Computed values

We ran rev-vdW-DF2 on a 5-layer stack of WS2 in AbA BcB CaC AbA BaB stacking (sites lettered from the bottom, anions in capitals) (remark: not checked against measurements) and found that its mean on-site electrostatic potential of layer 2 with respect to that of layer 1 (layers labeled from the bottom) is -52.3 mV, its mean on-site electrostatic potential of layer 3 with respect to that of layer 2 (layers labeled from the bottom) is -61.1 mV, its mean on-site electrostatic potential of layer 4 with respect to that of layer 3 (layers labeled from the bottom) is -61.3 mV and its mean on-site electrostatic potential of layer 5 with respect to that of layer 4 (layers labeled from the bottom) is -8.9 mV.
When few-layer WSe2 (N = 3) with an AbA-BcB-CaC stacking pattern (sites lettered from the bottom, anions in capitals) is calculated with HSE06 on r2SCAN+rVV10 geometries (remark: not checked against measurements), the mean on-site electrostatic potential of layer 2 with respect to that of layer 1 (layers labeled from the bottom) is -36.8 mV and the mean on-site electrostatic potential of layer 3 with respect to that of layer 2 (layers labeled from the bottom) is -51.0 mV.
We ran rev-vdW-DF2 with spin-orbit coupling on AbA-BcB-CaC-AbA-BcB-CaC stacked 6-layer MoS2 (sites lettered from the bottom, anions in capitals) (remark: not checked against measurements) and found that its mean on-site electrostatic potential of layer 2 with respect to that of layer 1 (layers labeled from the bottom) is -53.0 mV, its mean on-site electrostatic potential of layer 3 with respect to that of layer 2 (layers labeled from the bottom) is -63.1 mV, its mean on-site electrostatic potential of layer 4 with respect to that of layer 3 (layers labeled from the bottom) is -63.3 mV, its mean on-site electrostatic potential of layer 5 with respect to that of layer 4 (layers labeled from the bottom) is -63.4 mV and its mean on-site electrostatic potential of layer 6 with respect to that of layer 5 (layers labeled from the bottom) is -71.5 mV.
We ran r2SCAN+rVV10 on a 5-layer stack of InSe in AbbA CaaC AbbA CaaC AbbA stacking (sites lettered from the bottom, anions in capitals) (remark: not checked against measurements) and found that its mean on-site electrostatic potential of layer 2 with respect to that of layer 1 (layers labeled from the bottom) is 16.3 mV, its upward e⁻ transfer (layer 1 → layer 2) is -0.45 ×10¹² cm⁻², its mean on-site electrostatic potential of layer 3 with respect to that of layer 2 (layers labeled from the bottom) is -1.6 mV, its upward e⁻ transfer (layer 2 → layer 3) is 0.34 ×10¹² cm⁻², its mean on-site electrostatic potential of layer 4 with respect to that of layer 3 (layers labeled from the bottom) is 1.6 mV and its upward e⁻ transfer (layer 3 → layer 4) is -0.34 ×10¹² cm⁻².
When a 5-layer stack of BN in Ab Ca Ab Bc Ca stacking (sites lettered from the bottom, anions in capitals) is calculated with rev-vdW-DF2 with spin-orbit coupling (remark: not checked against measurements), the mean on-site electrostatic potential of layer 2 with respect to that of layer 1 (layers labeled from the bottom) is -102.9 mV, the mean on-site electrostatic potential of layer 3 with respect to that of layer 2 (layers labeled from the bottom) is 137.7 mV, the mean on-site electrostatic potential of layer 4 with respect to that of layer 3 (layers labeled from the bottom) is 140.2 mV and the mean on-site electrostatic potential of layer 5 with respect to that of layer 4 (layers labeled from the bottom) is 108.1 mV.
When a 4-layer stack of H-MoTe2 in AbA BcB CbC BcB stacking (sites lettered from the bottom, anions in capitals) is calculated with HSE06 on r2SCAN+rVV10 geometries (remark: not checked against measurements), the mean on-site electrostatic potential of layer 2 with respect to that of layer 1 (layers labeled from the bottom) is -41.8 mV, the mean on-site electrostatic potential of layer 3 with respect to that of layer 2 (layers labeled from the bottom) is -0.8 mV and the mean on-site electrostatic potential of layer 4 with respect to that of layer 3 (layers labeled from the bottom) is -8.5 mV.
When a 5-layer MoSe2 van der Waals homostructure with an AbA/BcB/CaC/AbA/BcB stacking pattern (sites lettered from the bottom, anions in capitals) is calculated with DFT (LDA) (remark: not checked against measurements), the mean on-site electrostatic potential of layer 2 with respect to that of layer 1 (layers labeled from the bottom) is -53.7 mV, the mean on-site electrostatic potential of layer 3 with respect to that of layer 2 (layers labeled from the bottom) is -68.7 mV, the mean on-site electrostatic potential of layer 4 with respect to that of layer 3 (layers labeled from the bottom) is -68.5 mV and the mean on-site electrostatic potential of layer 5 with respect to that of layer 4 (layers labeled from the bottom) is -81.3 mV.